Computed values

According to DFT-HSE06, the (100) surface of Ta6Nb5 (C2/m) (5.9 Å film) has a DOS near EF (about ±0.2 eV) of 0.886 states/eV per atom. According to r2SCAN+SOC, a neutral Y vacancy (next to 2 Bi, 6 Mg and 6 Y) in Mg5Y6Bi (Immm) (24-atom cell, from the pure elements) (remark: doubtful: it includes the strain energy of another functional's geometry) has a formation energy of 1.5 eV. According to r2SCAN+D3(BJ), a Mg2Zn3S4Se(100) slab (I-4m2, no. 119) (film thickness 5.8 Å) has a calculated band gap of 2.7 eV. According to WC, substitutional Cl on the O site (5-fold site) in LaTiNO2 (I212121, no. 24) (Cl doping level: 25%) has a total magnetic moment per cell of 0.904 μ_B and a largest atomic spin magnetic moment of 0.405 μ_B. According to r2SCAN+rVV10, a neutral Te vacancy (site 5 of 8) in Sn2BiSb3Te8 (Cm) (42-atom cell) has a calculated E_LUMO − E_HOMO of 0.000 eV. According to DFT-r2SCAN, a CaCu2Al2(100) slab (I4/mmm, no. 139) (film thickness 4.1 Å) has a calculated band gap of 0.0 eV. According to DFT-PBEsol, a cuprous oxide(101) slab (P43212, no. 96) (film thickness 10.5 Å) (remark: doubtful: the cells may differ in a second way, such as a distortion that only some of them made, so their differences needn't come from the stated change) has an ionization potential of 5.1 eV. In the lab, Cu2O (Pn-3m) shows an ionisation energy of 5.15 eV (photoemission threshold). At the DFT (LDA) level, the (001) surface of TlAt (Fm-3m) (7.0 Å film) (remark: doubtful: the k-points may have missed a band edge, or a crossing of bands) shows an ionization potential of 5.5 eV. According to DFT-r2SCAN, substitutional Sb on the Bi site in Sc4BiAs2 (P21/m, no. 11) (1/4 substitution) has an energy of substitution of -0.5 eV. At the DFT-PBEsol level, BaCa2PSb (P4mm, no. 99) shows a calculated band gap of 1.5 eV. According to PET-OMat-S (machine-learned potential), WRhPt (I4mm, no. 107) has a formation energy from the elements of -0.3 eV per atom. At the vdW-DF3-opt1 level, RbMg4Bi3 (P4/mmm) shows a calculated max. energy gap near EF of 0.483 eV and a calculated E_LUMO − E_HOMO of 0.483 eV. According to PBEsol+DMFT, the (100) surface of FeAsO4 (Pmn21) (5.8 Å film) (remark: not the ground state) has a maximum long-time d-shell magnetic moment in the paramagnetic phase of 4.717 μ_B and a maximum equal-time d-shell moment of 4.744 μ_B. At the BEEF-vdW level, Y5ScAl4 (P4/mmm) (remark: doubtful: it includes the strain energy of another functional's geometry) shows a formation energy from the elements of -0.3 eV per atom. According to DFT-HSE06, Zn substituting for Ag in PtAg3 (Pm-3m) (1 in 24) has an energy of substitution of -0.9 eV. According to DFT-PBEsol, a ThRhSb(110) slab (F-43m, no. 216) (film thickness 9.4 Å) has a γ_surf of 1.3 J m-2.